Formula, System, Theory, Remark, a-axis lattice parameter [Å], Unit-cell dimension along the c axis [Å]
"Ga₀.₇₅Sc₀.₂₅N with 12.5% cation-site In doping in the layered-hexagonal (h-BN-type) phase, layers held planar", "stress-free, one quasi-random Ga30Sc12In6N48 cell", LDA, not checked against measurements, 3.435, 4.577
"AlN with 8.33% cation-site Gd doping in the layered-hexagonal (h-BN-type) phase, layers held planar", "clamped to the wurtzite phase's (0001) plane at -1% biaxial strain, one quasi-random Al44Gd4N48 cell", PBEsol, not checked against measurements, 3.144, 4.607